As4 Hf2 Ni2 Pd2 Ti1 in Pm, No. 6 was studied in r2SCAN meta-GGA, where its DOS at E_F with SOC equals 0.09 per eV per atom. YPd2Au in P4/mmm was studied in r2SCAN meta-GGA, where its DOS at E_F with SOC equals 0.17 per eV per atom. Within r2SCAN meta-GGA, GdPdHg intermetallic in P-62m, No. 189 is found to have a DOS at E_F with SOC of 0.58 per eV per atom. palladium platinum selenide (Pd5PtSe12) in C2/m, No. 12 was studied in r²SCAN+rVV10, where its DOS at E_F with SOC equals 0.30 per eV per atom. Within r2SCAN meta-GGA, Ni4Sn3Sb in Pmm2 is found to have a DOS at E_F with SOC of 0.45 per eV per atom. Rh5Pt in Amm2 was studied in r2SCAN meta-GGA, where its DOS at E_F with SOC equals 1.68 per eV per atom and its cohesive energy with SOC equals 5.19 eV per atom. Within r2SCAN meta-GGA, ZrNb2Sn intermetallic in Cmcm, No. 63 is found to have a DOS at E_F with SOC of 0.80 per eV per atom. Within r2SCAN meta-GGA, Cd1 Hg1 O1 Se1 in Pca21, No. 29 is found to have a DOS at E_F with SOC of 0.00 per eV per atom.